Compound & Symmetry & Functional & Electronic density of states at the Fermi level N(E_F) [per eV per atom] \\
\hline
Pd4SnGe3 & Pm & r2SCAN meta-GGA & 0.27 \\
La2NiRhSn4 & Amm2 & r2SCAN meta-GGA & 0.46 \\
Ac4SiS3 & I4/mmm & r²SCAN+rVV10 & 0.37 \\
Sc4SbTe3 & Cmmm & r²SCAN+rVV10 & 0.61 \\